Computed values

amorphous In-Ga oxide (In:Ga = 1:5), O atom (bonded to 3 Ga; 2.49 Å from the defect) at interstitial H (charge -1; as a hydroxyl; nearest metals Ga at 2.3 Å, Ga at 2.6 Å, In at 2.7 Å, Ga at 2.8 Å and Ga at 3.1 Å) by HSE06 on r2SCAN geometries (remark: such values missed their lab check; a learned potential made the glass; metals trap two of the electrons, and in HSE06 such forms are almost never as stable as charge +1; the sign means little, as η is near 1) → quadrupole coupling C_Q of ¹⁷O 5.65 MHz
glassy In2O3, O atom (bonded to 4 In; 3.98 Å from the defect) at an O vacancy holding one H (charge +1; as H on metal; the missing O was bonded to 4 In; nearest metals In at 2.3 Å, In at 2.4 Å, In at 2.5 Å, In at 2.5 Å and In at 3.0 Å) by HSE06 on r2SCAN geometries (remark: such values missed their lab check; a learned potential made the glass) → quadrupole coupling C_Q of ¹⁷O 1.98 MHz
amorphous phase of In-Ga-Zn-O with 2:3:1 cation stoichiometry, O atom (bonded to 2 In and 1 Ga; 2.60 Å from the defect) at an O vacancy holding one H (charge -1; as H on metal; the missing O was bonded to 1 In and 2 Ga; nearest metals In at 1.8 Å, Ga at 1.8 Å, Ga at 2.4 Å, Zn at 2.8 Å and In at 2.9 Å) by LAK on r2SCAN geometries (remark: such values missed their lab check; a learned potential made the glass; metals trap two of the electrons, and in HSE06 such forms are almost never as stable as charge +1) → quadrupole coupling C_Q of ¹⁷O 4.76 MHz
amorphous oxide of Ga and Zn in the atomic ratio 1:2, O atom (bonded to 1 Ga and 3 Zn at 1.88 to 2.02 Å), defect-free quenched configuration #6 by LAK on r2SCAN geometries (remark: such values missed their lab check; a learned potential made the glass) → quadrupole coupling C_Q of ¹⁷O 2.10 MHz
amorphous In-Zn oxide (In:Zn = 1:1), O atom (bonded to 3 In and 2 Zn; 3.33 Å from the defect) at an O vacancy holding two H (charge 0; as two H on metals; the missing O was bonded to 3 In; nearest metals In at 1.9 Å, In at 2.3 Å, In at 2.4 Å, Zn at 3.2 Å and Zn at 3.3 Å) by DFT (r2SCAN) (remark: such values missed their lab check; a learned potential made the glass; includes a lasting rearrangement of the glass; the sign means little, as η is near 1) → quadrupole coupling C_Q of ¹⁷O 0.73 MHz, field-gradient asymmetry η 0.92
amorphous In-Zn oxide (In:Zn = 1:5), O atom (bonded to 2 In and 2 Zn; 3.06 Å from the defect) at an O vacancy (charge 0; the missing O was bonded to 2 In and 2 Zn; nearest metals In at 1.2 Å, Zn at 2.0 Å, In at 2.5 Å, Zn at 2.7 Å and Zn at 3.6 Å) by LAK on r2SCAN geometries (remark: such values missed their lab check; a learned potential made the glass; the sign means little, as η is near 1) → quadrupole coupling C_Q of ¹⁷O 1.72 MHz
amorphous oxide of In and Ga in the atomic ratio 3:1, O atom (bonded to 1 In and 2 Ga at 1.84 to 2.12 Å), defect-free quenched configuration #8 by LAK on r2SCAN geometries (remark: such values missed their lab check; a learned potential made the glass) → quadrupole coupling C_Q of ¹⁷O -5.37 MHz
amorphous phase of In-Ga-Zn-O with 10:1:1 cation stoichiometry, O atom (bonded to 4 In at 2.07 to 2.33 Å), defect-free quenched configuration #6 by r2SCAN with semicore states (remark: such values missed their lab check; a learned potential made the glass) → quadrupole coupling C_Q of ¹⁷O 1.62 MHz
amorphous Ga2O3, O atom (bonded to 3 Ga; 3.41 Å from the defect) at an O vacancy (charge +2; the missing O was bonded to 4 Ga; nearest metals Ga at 2.1 Å, Ga at 2.1 Å, Ga at 2.3 Å, Ga at 2.4 Å and Ga at 3.1 Å) by HSE06 on r2SCAN geometries (remark: such values missed their lab check; a learned potential made the glass) → quadrupole coupling C_Q of ¹⁷O 5.86 MHz
amorphous In-Ga oxide (In:Ga = 1:2), O atom (bonded to 2 In and 1 Ga at 1.83 to 2.18 Å), defect-free, quenched sample 7 by LAK on r2SCAN geometries (remark: such values missed their lab check; a learned potential made the glass) → quadrupole coupling C_Q of ¹⁷O 5.21 MHz
amorphous phase of In-Ga-Zn-O with 2:1:3 cation stoichiometry, O atom (bonded to 1 In, 1 Ga and 2 Zn; 2.76 Å from the defect) at an O vacancy holding one H (charge -1; as H on metal; the missing O was bonded to 2 In, 1 Ga and 1 Zn; nearest metals In at 2.0 Å, In at 2.2 Å, Zn at 2.5 Å, Ga at 3.0 Å and Zn at 3.1 Å) by LAK on r2SCAN geometries (remark: such values missed their lab check; a learned potential made the glass; metals trap two of the electrons, and in HSE06 such forms are almost never as stable as charge +1; the sign means little, as η is near 1) → quadrupole coupling C_Q of ¹⁷O -2.02 MHz
amorphous oxide of In and Ga in the atomic ratio 2:1, O atom (bonded to 4 In; to 4 In and 1 Ga without the defect; 2.89 Å from the defect) at an O vacancy (charge 0; the missing O was bonded to 1 In and 2 Ga; nearest metals Ga at 1.7 Å, Ga at 2.0 Å, In at 2.4 Å, In at 2.9 Å and Ga at 3.7 Å) by DFT (r2SCAN) (remark: such values missed their lab check; a learned potential made the glass; it may ionize in a larger cell) → quadrupole coupling C_Q of ¹⁷O -2.03 MHz, field-gradient asymmetry η 0.84
amorphous phase of In-Ga-Zn-O with 3:2:1 cation stoichiometry, O atom (bonded to 2 In and 2 Zn; 2.51 Å from the defect) at interstitial H (charge -1; as H on metal; nearest metals Zn at 1.8 Å, In at 1.9 Å, Ga at 2.6 Å, Ga at 3.0 Å and In at 3.0 Å) by LAK on r2SCAN geometries (remark: such values missed their lab check; a learned potential made the glass; usually not the lowest form at this charge) → quadrupole coupling C_Q of ¹⁷O -2.34 MHz
amorphous oxide of Ga and Zn in the atomic ratio 1:5, O atom (bonded to 1 Ga and 3 Zn at 1.84 to 2.05 Å), defect-free quenched configuration #3 by r2SCAN with semicore states (remark: such values missed their lab check; a learned potential made the glass) → quadrupole coupling C_Q of ¹⁷O -3.16 MHz
amorphous phase of In-Ga-Zn-O with 1:4:1 cation stoichiometry, O atom (bonded to 1 In and 2 Ga; 3.01 Å from the defect) at an O vacancy holding one H (charge +1; as H on metal; the missing O was bonded to 2 Ga; nearest metals Ga at 1.8 Å, Ga at 2.4 Å, Zn at 2.7 Å, Ga at 2.9 Å and Zn at 3.0 Å) by LAK on r2SCAN geometries (remark: such values missed their lab check; a learned potential made the glass) → quadrupole coupling C_Q of ¹⁷O 5.03 MHz
amorphous In-Ga-Zn oxide (In:Ga:Zn = 1:3:2), O atom (bonded to 3 Ga; 2.87 Å from the defect) at interstitial H (charge +1; as a hydroxyl; nearest metals Ga at 2.4 Å, In at 2.6 Å, Ga at 2.7 Å, Zn at 2.9 Å and Ga at 3.2 Å) by HSE06 on r2SCAN geometries (remark: such values missed their lab check; a learned potential made the glass) → quadrupole coupling C_Q of ¹⁷O 5.82 MHz
amorphous oxide of Ga and Zn in the atomic ratio 1:1, O atom (bonded to 1 Ga and 3 Zn; 2.72 Å from the defect) at an O vacancy holding two H (charge 0; as two H on metals; the missing O was bonded to 2 Ga and 1 Zn; nearest metals Ga at 1.7 Å, Ga at 2.0 Å, Zn at 2.4 Å, Zn at 3.0 Å and Zn at 3.3 Å) by LAK on r2SCAN geometries (remark: such values missed their lab check; a learned potential made the glass) → quadrupole coupling C_Q of ¹⁷O 2.33 MHz
amorphous oxide of Ga and Zn in the atomic ratio 2:1, O atom (bonded to 2 Ga and 1 Zn; 3.36 Å from the defect) at interstitial H (charge -1; as H on metal; nearest metals Ga at 1.7 Å, Ga at 1.8 Å, Zn at 2.7 Å, Zn at 3.0 Å and Ga at 3.1 Å) by DFT (r2SCAN) (remark: such values missed their lab check; a learned potential made the glass; usually not the lowest form at this charge) → quadrupole coupling C_Q of ¹⁷O 5.77 MHz, field-gradient asymmetry η 0.48
amorphous phase of In-Ga-Zn-O with 1:1:2 cation stoichiometry, O atom (bonded to 1 In, 1 Ga and 1 Zn; 3.62 Å from the defect) at an O vacancy with one H 3.1 Å away (charge -1; as H on metal; the missing O was bonded to 2 Ga and 1 Zn; the metals nearest to the vacant site are In at 1.8 Å, Zn at 2.1 Å, Ga at 2.7 Å, In at 3.0 Å and Ga at 3.1 Å) by DFT (r2SCAN) (remark: such values missed their lab check; a learned potential made the glass; it may ionize in a larger cell; metals trap two of the electrons, and in HSE06 such forms are almost never as stable as charge +1) → quadrupole coupling C_Q of ¹⁷O 4.58 MHz, field-gradient asymmetry η 0.18
amorphous In-Ga-Zn oxide (In:Ga:Zn = 3:1:1), O atom (bonded to 1 In, 2 Ga and 1 Zn at 1.86 to 2.30 Å), defect-free, quenched sample 7 by r2SCAN with semicore states (remark: such values missed their lab check; a learned potential made the glass; the sign means little, as η is near 1) → quadrupole coupling C_Q of ¹⁷O 3.36 MHz
amorphous oxide of In and Zn in the atomic ratio 1:2, O atom (bonded to 2 In and 2 Zn; 2.99 Å from the defect) at interstitial H (charge -1; as a hydroxyl; nearest metals Zn at 2.5 Å, In at 2.8 Å, Zn at 2.9 Å, Zn at 3.1 Å and In at 3.1 Å) by HSE06 on r2SCAN geometries (remark: such values missed their lab check; a learned potential made the glass; it may ionize in a larger cell; metals trap two of the electrons, and in HSE06 such forms are almost never as stable as charge +1) → quadrupole coupling C_Q of ¹⁷O -4.03 MHz
amorphous oxide of Ga and Zn in the atomic ratio 5:1, O atom (bonded to 3 Ga; 2.18 Å from the defect) at an O vacancy holding one H (charge +1; as H on metal; the missing O was bonded to 3 Ga; nearest metals Ga at 1.6 Å, Ga at 1.9 Å, Ga at 2.3 Å, Ga at 3.2 Å and Ga at 3.6 Å) by LAK on r2SCAN geometries (remark: such values missed their lab check; a learned potential made the glass; includes a lasting rearrangement of the glass) → quadrupole coupling C_Q of ¹⁷O 5.13 MHz
amorphous In-Ga-Zn oxide (In:Ga:Zn = 5:1:6), O atom (bonded to 1 In and 2 Zn at 1.94 to 2.12 Å), defect-free, quenched sample 7 by LAK on r2SCAN geometries (remark: such values missed their lab check; a learned potential made the glass; the sign means little, as η is near 1) → quadrupole coupling C_Q of ¹⁷O 3.51 MHz
amorphous oxide of In and Zn in the atomic ratio 5:1, O atom (bonded to 4 In; 3.91 Å from the defect) at an O vacancy holding two H (charge 0; as two H on metals; the missing O was bonded to 3 In; nearest metals In at 1.8 Å, In at 2.2 Å, In at 2.3 Å, In at 3.1 Å and In at 3.3 Å) by DFT (r2SCAN) (remark: such values missed their lab check; a learned potential made the glass; includes a lasting rearrangement of the glass) → quadrupole coupling C_Q of ¹⁷O 2.71 MHz, field-gradient asymmetry η 0.69
amorphous phase of In-Ga-Zn-O with 1:2:1 cation stoichiometry, O atom (bonded to 1 In, 1 Ga and 2 Zn; to 1 In, 1 Ga and 1 Zn without the defect; 3.97 Å from the defect) at interstitial H (charge -1; as H on metal; nearest metals Ga at 1.6 Å, Zn at 2.2 Å, Zn at 2.6 Å, Ga at 3.1 Å and Ga at 3.2 Å) by LAK on r2SCAN geometries (remark: such values missed their lab check; a learned potential made the glass; usually not the lowest form at this charge; includes a lasting rearrangement of the glass) → quadrupole coupling C_Q of ¹⁷O 4.54 MHz
InGaZnO4 in a low-density amorphous state at 5.24 g/cm³, O atom (bonded to 1 In and 2 Zn; 3.86 Å from the defect) at an O vacancy with one H 2.3 Å away (charge +1; as H on metal; the missing O was bonded to 1 In, 1 Ga and 1 Zn; the metals nearest to the vacant site are In at 2.1 Å, Zn at 2.4 Å, Ga at 3.3 Å, In at 3.5 Å and Zn at 3.7 Å) by DFT (r2SCAN) (remark: such values missed their lab check; a learned potential made the glass; includes a lasting rearrangement of the glass) → quadrupole coupling C_Q of ¹⁷O 2.57 MHz, field-gradient asymmetry η 0.59
amorphous oxide of In and Zn in the atomic ratio 2:1, O atom (bonded to 3 In at 2.05 to 2.12 Å), defect-free quenched configuration #5 by LAK on r2SCAN geometries (remark: such values missed their lab check; a learned potential made the glass) → quadrupole coupling C_Q of ¹⁷O 5.17 MHz
amorphous In-Ga oxide (In:Ga = 1:1), O atom (bonded to 3 In and 1 Ga at 1.88 to 2.35 Å), defect-free, quenched sample 6 by r2SCAN with semicore states (remark: such values missed their lab check; a learned potential made the glass) → quadrupole coupling C_Q of ¹⁷O 2.37 MHz
amorphous phase of In-Ga-Zn-O with 3:1:2 cation stoichiometry, O atom (neighbours Zn at 1.87 Å (which has 4 O), Zn at 1.93 Å (4 O), Zn at 1.93 Å (4 O), In at 2.29 Å (4 O); 2.53 Å from the defect) at an O vacancy with one H 2.8 Å away (charge -1; as H on metal; the missing O was bonded to 1 In, 1 Ga and 2 Zn; the metals nearest to the vacant site are Ga at 1.5 Å, In at 1.8 Å, Zn at 2.7 Å, Zn at 2.9 Å and Zn at 3.0 Å) by LAK on r2SCAN geometries (remark: such values missed their lab check; a learned potential made the glass; it may ionize in a larger cell; metals trap two of the electrons, and in HSE06 such forms are almost never as stable as charge +1) → quadrupole coupling C_Q of ¹⁷O 1.69 MHz, field-gradient asymmetry η 0.49
amorphous phase of In-Ga-Zn-O with 2:1:2 cation stoichiometry, O atom (bonded to 2 In, 1 Ga and 1 Zn; 3.11 Å from the defect) at an O vacancy holding one H (charge +1; as H on metal; the missing O was bonded to 2 In and 1 Zn; nearest metals In at 2.0 Å, Zn at 2.1 Å, In at 2.1 Å, Zn at 2.9 Å and Ga at 3.6 Å) by HSE06 on r2SCAN geometries (remark: such values missed their lab check; a learned potential made the glass) → quadrupole coupling C_Q of ¹⁷O 4.02 MHz
amorphous phase of In-Ga-Zn-O with 1:3:6 cation stoichiometry, O atom (bonded to 1 Ga and 3 Zn; 3.34 Å from the defect) at an O vacancy (charge 0; the missing O was bonded to 4 Zn; nearest metals Zn at 1.6 Å, Zn at 1.8 Å, Zn at 1.8 Å, Zn at 2.9 Å and Zn at 3.1 Å) by HSE06 on r2SCAN geometries (remark: such values missed their lab check; a learned potential made the glass) → quadrupole coupling C_Q of ¹⁷O 2.39 MHz
amorphous In-Ga-Zn oxide (In:Ga:Zn = 1:1:4), O atom (bonded to 1 Ga and 3 Zn; 3.00 Å from the defect) at an O vacancy (charge 0; the missing O was bonded to 3 Zn; nearest metals Zn at 1.6 Å, Zn at 1.7 Å, Zn at 2.1 Å, Zn at 3.0 Å and Zn at 3.0 Å) by LAK on r2SCAN geometries (remark: such values missed their lab check; a learned potential made the glass) → quadrupole coupling C_Q of ¹⁷O -2.64 MHz